Crystal & System & Method & Remark & Heat of reaction at 298 K (ΔH, negative if exothermic) [kJ mol⁻¹] & Reaction entropy change at 298 K, 1 bar [J/(mol K)] \\
\hline
gas-phase reaction Ba(hfac)2 + H2O → Ba(OH)(hfac) + Hhfac & hfac: hexafluoroacetylacetonato & PBE0-D3(BJ) & not checked against measurements & 129.0 & 48 \\